At the r²SCAN+rVV10 level, a Pca2_1 ZrO2 (011) slab in vacuum (8 cation layers) (polar axis along c, 3 O replaced by NH on each surface per 38 Å² cell) (remark: not checked against measurements) shows an energy of the parent bulk crystal relative to the bulk monoclinic (P21/c) phase of 34.8 meV per cation.

At the LDA on r²SCAN+rVV10 geometries level, a free-standing HfO2 slab (parent phase: tetragonal P42/nmc, orientation: (100), cation layers: 8) (orientation given for a 3.6 × 3.6 × 5.2 Å bulk cell, 2×1 slab cell, adsorbate-free) (remark: not checked against measurements) shows an energy of the parent bulk crystal relative to the bulk monoclinic (P21/c) phase of 114.6 meV per cation.

According to HSE06 on r²SCAN+rVV10 geometries, a free-standing Hf0.5Zr0.5O2 slab (parent phase: tetragonal P42/nmc, orientation: (110), cation layers: 8) (2 O replaced (2 F for each) per 26 Å² surface cell per side, layer-by-layer Hf/Zr ordering, indices of the 3.6 × 3.6 × 5.2 Å bulk cell) (remark: not checked against measurements) has an energy of the parent bulk crystal relative to the bulk monoclinic (P21/c) phase of 124.8 meV per cation.